Computed values

r2SCAN on HSE06 geometries run on BN (space group F-43m), vacancy of B next to a vacancy of N, charge +2, spin 1, about C3v symmetry, nucleus: B with 4 N at 1.56 to 1.57 Å, 2.9 Å from the atom with the most spin, mean of 6 alike (remark: in a test radical the isotropic part was over 25% off the all-electron value) finished: isotropic component of the boron-11 hyperfine interaction = -1.31 MHz, ¹¹B anisotropic hyperfine constant b (A∥ = a + 2b) = 0.35 MHz